First-principles data

Calculations on an O atom (bonded to 3 In; to 4 In without the defect; 2.87 Å from the defect) at interstitial H (charge -1; as a hydroxyl; nearest metals In at 2.6 Å, In at 2.6 Å, In at 2.7 Å, Zn at 2.9 Å and In at 2.9 Å) in amorphous In-Zn oxide (In:Zn = 5:1) with HSE06 on r2SCAN geometries (remark: such values missed their lab check; a learned potential made the glass; it may ionize in a larger cell; metals trap two of the electrons, and in HSE06 such forms are almost never as stable as charge +1; includes a lasting rearrangement of the glass) yield a nuclear quadrupole coupling constant C_Q of ¹⁷O of 4.95 MHz.

Calculations on Mn in an interstitial position (Mn<sub>i</sub>) in monoclinic ordered In<sub>0.125</sub>Al<sub>0.875</sub>N [No. 8] (ordered alloy) with r2SCAN with HSE06 band edges (remark: a lower state may be missing; a further charge may be stable) yield a lowest stable defect charge state of 0.00 e.

With hybrid DFT (HSE06), we obtain for the Hf–H complex (Hf<sub>Al</sub>–H<sub>i</sub>) in aluminium nitride (charge +1, spin 1/2, about Cs symmetry, nucleus: Al with 4 N at 1.88 to 1.90 Å, 3.63 Å from the atom with the most spin) (remark: this charge is never the stable one) a spin density integrated over the atom's Voronoi cell of 0.004 electrons, a s-projected spin magnetization within the atom's PAW sphere of 0.001 electrons, an integrated p spin density inside the atomic PAW sphere of 0.001 electrons and a d-orbital spin population in the atom's PAW sphere of 0.001 electrons.

With hybrid DFT (HSE06), we obtain for an O vacancy with added 2 F near the interface of monoclinic HfO2(001) on amorphous SiO2 (1.5 Å into the monoclinic HfO2 from interface 1) (remark: one site in one model; a lower state of another sort isn't counted; not checked against measurements) a binding energy (positive if bound) relative to 2 free F atoms (Fermi level at the VBM of monoclinic HfO2) of 4.87 eV and a binding energy (positive if bound) relative to 2 free F atoms (Fermi level at mid-gap of monoclinic HfO2) of 10.55 eV.

Calculations on the recoil ejection of NH3 from the surface of surface obtained by adding 11.2 H atoms per nm² to the bare (100) face of TiN (NH<sub>3</sub> launched as a whole with 1.129 eV along the outward normal, its N having 1 bond to surface Ti and lying 0.49 Å below the outermost atom, 0.71 nm² surface cell, T = 0 K, single trajectory) with r2SCAN molecular dynamics (remark: may be off, as the trajectory didn't conserve energy well) yield an upward displacement of the NH<sub>3</sub> after 16.3 fs of 0.54 Å, an upward displacement of the NH<sub>3</sub> after 34.3 fs of 1.00 Å, an upward displacement of the NH<sub>3</sub> after 61.3 fs of 1.52 Å, an upward displacement of the NH<sub>3</sub> after 92.8 fs of 2.02 Å and an upward displacement of the NH<sub>3</sub> after 127.3 fs of 2.52 Å.

Calculations on a single layer of Ga<sub>2</sub>S<sub>3</sub> adopting an α-In<sub>2</sub>Se<sub>3</sub>-type lattice (at +2% biaxial strain, in a form with both metals fourfold, on the polar form's lattice) with DFT-PBEsol (remark: not checked against measurements) yield a ΔE relative to the polar phase of 94.22 meV per 5-atom cell.

With rev-vdW-DF2 on r2SCAN+rVV10 geometries, we obtain for one Ga atom on free-standing monolayer 1H-WSe2 with two neighbouring empty Se columns (remark: not checked against measurements; leaving the opening costs more) a through-plane migration barrier across the sheet from the landing site of 0.98 eV and a through-sheet diffusion barrier from the deepest site of 0.80 eV.

Calculations on the second transition state in the aqueous cleavage of the Ga-N bond of GaF2(H2O)-NHGa(OH)2(H2O) (a cluster model of GaN) by H2O2 (keeping its O-O bond) (3 further explicit waters, etchant at 1 mol/L, a path on which the metal first binds the new group; at this point: Ga-N breaks) with ωB97M-V/SMD//B3LYP-D4 yield a Ga(central)–N(leaving) Wiberg index of 0.10, a q<sub>IAO</sub>(central Ga) of 1.41 e and a partial charge on the leaving nitrogen from intrinsic atomic orbital analysis of -0.99 e.